crystal & symmetry & functional & result \\
\hline
ThCu2P2 & P-3m1 & DFT (r2SCAN) & net spin moment 0.0 μB/atom \\
tetragonal Sc$_{2}$MgAs$_{2}$ & P4/mbm & DFT (r2SCAN) & computed band-gap energy 0.0 eV \\
tetragonal BaRu$_{2}$Rh$_{2}$B$_{4}$ & P$\bar{4}$ & DFT (PBE) & net spin moment 0.0 μB/atom \\
rhombohedral GdCuO$_{2}$ & R$\bar{3}$m & DFT (PBE) & largest site-resolved magnetic moment 6.79 Bohr magnetons; magnetic polarization J 0.00 T; energy of the lowest non-ferromagnetic order relative to the ferromagnetic state -6 meV per magnetic atom \\
LiSbS2 & C2/c & DFT (r2SCAN) & crystallographic density D$_{x}$ 3.71 g/cc; energy above the convex hull of competing phases 15 meV atom⁻¹; crystal binding energy relative to isolated atoms 3.28 eV/atom \\
KCN & R3m & DFT (r2SCAN) & average volume per atom 23 Å3/atom \\
CrNiSi & Imma & DFT (r2SCAN) & largest site-resolved magnetic moment 3.06 Bohr magnetons; magnetic polarization J 0.00 T; Fermi-level spin polarization magnitude 0.0 %; energy of the lowest non-ferromagnetic order relative to the ferromagnetic state -390.7 meV per magnetic atom \\
hexagonal SrLuNi$_{8}$B$_{2}$ & P6/mmm & DFT (r2SCAN) & shear modulus μ 71 GPa; Young's modulus E 185 GPa \\